Simulation summary

Calculations on the CsBH4(110) surface (F-43m) (12.8-Å-thick slab) with r2SCAN+rVV10 yield an electron affinity (EA) of 0.81 eV.

Calculations on the neutral P_As defect in ordered AlP0.8As0.2 (Cm) (relative to the pure elements, supercell of 50 atoms) with r2SCAN+D4 (remark: doubtful: it includes the strain energy of another functional's geometry) yield a formation energy E_f of -0.24 eV.

With HSE06 hybrid DFT, we obtain for ordered La2S0.5Se2.5 (Immm) a calculated energy gap of 1.36 eV.

Calculations on an ultrathin sheet of Pb2GeBr6 (P-31m) (1L) with r2SCAN+rVV10 yield an ionization potential (IP) of 6.93 eV.

Calculations on S substituting for Se (site 1 of 3) in a sheet of GaSe (1 in 18) with r2SCAN meta-GGA yield an ionization potential (IP) of 5.84 eV.

With r2SCAN meta-GGA, we obtain for Rh4As4TeSe3 (R3) a calculated energy gap of 0.82 eV.

Calculations on the LaRuSn(001) surface (C2/m) (14.9-Å-thick slab) with PET-OMAD-S (machine-learned potential) yield a γ_surf of 0.73 J/m^2.

With r2SCAN+rVV10+SOC, we obtain for Ga substituting for Sn in RhSn2 (I4/mcm) (1 in 16) an electronic density of states near the Fermi level (within about 0.4 eV) of 0.362 states/eV per atom.